1. ZrTe, neutral point defect Zr_Te in a sheet, 36-atom supercell: HSE12s (remark: doubtful) calculated gap between filled and empty levels 0.061 eV, net spin moment of the cell 2 μB
2. CrAl in Fd-3m, Mn substituting for Cr, 1 in 16: DSH calculated gap between filled and empty levels 0.000 eV
3. TlSe-type InGaTe2, point defect Au_In, Au doping level: 12.5%: HSE06 calculated gap between filled and empty levels 0.143 eV
4. AgCu2PS4 in #31, point defect Mo_P, site fraction 1/4: r2SCAN calculated gap between filled and empty levels 0.038 eV, calculated widest gap near the Fermi level 0.210 eV
5. In4Al3Sb7 in Cm, Sn substituting for Sb (site 5 of 7), 1 in 21: HSE06 calculated gap between filled and empty levels 0.000 eV
6. MgPb4S2Se3 in #8: LDA calculated gap between filled and empty levels 0.190 eV
7. HgZn2S2Se in #160, point defect As_S (next to 4 Zn), site fraction 1/8: HSE06 calculated gap between filled and empty levels 0.000 eV
8. tetradymite-type Sb2SeTe2 in #166: LDA calculated gap between filled and empty levels 0.051 eV